DFT results

Formula & Space group & Theory & Result \\
\hline
orthorhombic zirconium bismuth nitride Zr3BiN & Cmcm & r2SCAN & atomic volume 19.0 Å3/atom \\
tetragonal strontium neptunium nitride Sr4NpN5 & I4 & r2SCAN shifted to the HSE06 gap with spin–orbit coupling & refractive index at 589 nm (E ⊥ c) 2.67; refractive index nc at 589 nm 2.58 \\
MnPt6Zn5 & Cmmm & r2SCAN & volume dependence of the magnetic moment, ∂ln m/∂ln V 0.29; bulk modulus −V(∂P/∂V) 192 GPa \\
monoclinic Cs2Ga2TeS3 & Cm & r2SCAN+rVV10 & Bader partial charge averaged over Cs sites 0.83 e; Bader partial charge averaged over Ga sites 1.15 e; Bader partial charge averaged over Te sites -0.78 e; Bader partial charge averaged over S sites -1.06 e \\
cubic Sr-Ir compound Sr2Ir & Fm-3m & r2SCAN & iridium 5d occupation number per atom 9.0; centre of gravity of the occupied Ir 5d states with respect to the Fermi energy -1.42 eV \\
triclinic CaFe2(SeO3)4 & P1 & r2SCAN+U shifted to the HSE06 gap & photon energy at which the direct absorption coefficient reaches 1 μm⁻¹ 3.41 eV; calculated energy difference ΔE (absorption onset minus band gap) 0.09 eV; photon energy at which the direct absorption coefficient reaches 10 μm⁻¹ 3.88 eV; 589 nm absorption coefficient due to k-conserving transitions 0.00 per μm; theoretical maximum power conversion efficiency of a 0.5 μm thick solar cell from direct absorption 1.7 % \\
tetragonal LaIrGeSi2 & I4mm & r2SCAN & ⟨V_Bader⟩(La) 20.7 Å^3; ⟨V_Bader⟩(Ir) 24.9 Å^3; ⟨V_Bader⟩(Ge) 19.2 Å^3; ⟨V_Bader⟩(Si) 14.6 Å^3 \\
monoclinic potassium bismuth chloride KBiCl4 & C2/c & r2SCAN+rVV10 & energy spacing of the two uppermost valence bands 0.07 eV \\
Y2Ru2Al & C2/c & r2SCAN & Bader partial charge averaged over Y sites 1.57 e; Bader partial charge averaged over Ru sites -2.16 e; Bader partial charge averaged over Al sites 1.17 e \\
Ca3MnN4 & Pnma & r2SCAN & PDOS(EF) of calcium 3d orbitals per eV per atom of Ca 0.077; PDOS(EF) of manganese 3d orbitals per eV per atom of Mn 0.91; PDOS(EF) of nitrogen 2p orbitals per eV per atom of N 0.23 \\
orthorhombic titanium cobalt arsenide TiCoAs & Pnma & r2SCAN & CIELAB lightness 78; a* (CIELAB colour) -3; CIELAB b* 4; C* value in CIELAB color space 5 \\
tetragonal hafnium zirconium germanide HfZrGe & I4/mmm & r2SCAN & Vzz(Hf) -22.0 ×10²¹ V/m²; asymmetry parameter η of the Hf EFG tensor 0.66; Hf NQCC (absolute value) 1797 MHz; highest-frequency Hf NQR line 367 MHz; Vzz(Zr) -6.32 ×10²¹ V/m²; asymmetry parameter η of the Zr EFG tensor 0.00 \\